| formula | space group | case | functional | result |
|---|---|---|---|---|
| Zn8Ti7SnN16 | P1 | - | r²SCANh | density 5.15 g/cm³; energy above competing phases 5 meV/atom |
| ordered Zr3Ge0.0625Si0.9375 | P1 | - | DFT-r2SCAN | volume 21 Å³ per atom |
| Ba2VO4 | P2_1/c | - | DFT-r2SCAN | shear modulus 33 GPa; Young's modulus 85 GPa |
| FeB-type zirconium monogermanide | - | - | r²SCAN, harmonic | lowest optical phonon at Γ (negative if imaginary) by r2SCAN 102 cm⁻¹; highest phonon at Γ without the LO shift by r2SCAN 255 cm⁻¹; lowest phonon among the waves that double the cell (negative if imaginary) by r2SCAN 72 cm⁻¹; most imaginary phonon (negative, or 0 if there is none) by r2SCAN 0 cm⁻¹; top of the phonon spectrum by r2SCAN 256 cm⁻¹; mean phonon frequency by r2SCAN 178 cm⁻¹ |
| Ni3IrGe4 | Pm | - | DFT-r2SCAN | spin polarisation of the current, negative for the minority spin 0.00 %; lowest plasma frequency of any direction 2.72 eV; highest plasma frequency of any direction 4.13 eV; resistivity times mean free path 20.0 10⁻¹⁶ Ω m²; resistivity times mean free path, along the best axis 16.0 10⁻¹⁶ Ω m²; resistivity times mean free path, along the worst axis 34.9 10⁻¹⁶ Ω m² |
| VMo3 | Fm-3m | - | DFT-PBEsol | mean surface energy of the equilibrium shape 3.29 J/m²; share of the equilibrium shape on its main form of face 49.9 %; flatness of the equilibrium shape 1; elongation of the equilibrium shape 1; sphericity of the equilibrium shape 0.97; formation energy of a 5 nm particle 0.275 eV per atom |
| AgAl15Bi8As8 | C2 | - | DFT-HSE06 | calculated band gap 0.0 eV |
| half-Heusler lithium zinc phosphide | - | - | DFT-r2SCAN | energy of the cheapest swap of two unlike atoms 0.88 eV |
| CdAsO2Cl | P2_1/m | - | r²SCAN+rVV10 | density 5.10 g/cm³; energy above competing phases 11 meV/atom; cohesive energy 3.64 eV/atom |
| Bi5CuS8 | C2/m | - | r²SCAN+rVV10 | energy of formation -0.4 eV per atom |
| (110) chalcopyrite cadmium tin arsenide surface | - | slab: large | the study of adsorption in HSE06 (starting from r²SCAN+rVV10's structures) | adsorption energy of H by HSE06 0.01 eV |
| Cu7Si2 | P-3m1 | - | RPBE | adsorption energy of H by RPBE -0.22 eV; adsorption energy of OH by RPBE -0.57 eV; adsorption energy of H less that of OH by RPBE 0.34 eV |